Simulation summary

CaPaGe3(001) in Immm
functional: r²SCAN
workfunction: 2.1 eV

Pb2Zn(BO3)2 in R-3
functional: vdW-DF3-opt2
average volume per atom: 14 Å³ per atom